Compound	Space group	System	Functional	Remark	Result	lab value
alpha-SnS	Pnma	-2% (100) biaxial strain	HSE	-	calculated smallest direct gap 1.627 eV	unstrained SnS (orthorhombic, Pnma): smallest direct gap 1.3 eV (approximate)
CdHg₅Se₃Te₃	P3m1	-	HISS+SOC	doubtful: the gap is so narrow that the bands may be crossed or inverted	calculated smallest direct gap 0.127 eV	-
Cu₂HgTiSe₄	I-42m	-	BLYP	-	calculated smallest direct gap 0.250 eV	-
Cu2InAlTe2Se2	P1	-	HISS	-	calculated smallest direct gap 1.975 eV; hole mass (harmonic mean over directions) 0.336 m_e	-
B2NP	P-4m2	at 2 GPa	HSE	-	calculated smallest direct gap 1.419 eV	-
Ag₂VPO₆	C2/m	+2% (010) biaxial strain	HSE	-	calculated smallest direct gap 3.476 eV	-
In₄Ga₂P₃As₃	P3m1	at 1 GPa	PBEsol+D3	doubtful: the gap is so narrow that the bands may be crossed or inverted	calculated smallest direct gap 0.049 eV	-
ZrSSe	P2₁/m	-	HSE06+D3	-	calculated smallest direct gap 1.524 eV; energy relative to the P3m1 structure 0.45 meV/atom	-
ZnAlAsSe	R3m	-	PBEsol+D3	-	calculated smallest direct gap 1.441 eV	-
SrCoO₆I	P312	-	MS2	-	calculated smallest direct gap 2.582 eV	-
RbLiZnS2	C2/c	-	HSE	-	calculated smallest direct gap 3.848 eV	-
chalcopyrite AgGaS₂	I-42d	[001] axis strained uniaxially by -0.75%	DD-r2SCANH	-	calculated smallest direct gap 2.640 eV	unstrained AgGaS2 (I-42d): band gap 2.7 eV